Simulation summary

Within ωB97M-V//ωB97X-D3(BJ), the homogeneous gas-phase protolytic reaction between TiBr4 and CH3OH producing Ti(CH3O)Br3 and HBr (remark: this method missed its lab check on transition metals' reaction enthalpies) is found to have a Gibbs energy of reaction at 300 °C and 1 bar of -28.7 kJ/mol and a Gibbs energy of reaction at 400 °C and 1 bar of -29.0 kJ/mol.